Computed values

r2SCAN+rVV10 run on BiSbTe3 (space group P2/m), silver dopant on an antimony site, ordered alloy finished: shortest Ag–Te separation, defect charge -2 = 2.73 angstrom, off-center distance of the Ag dopant, charge state -2 = 1.02 angstrom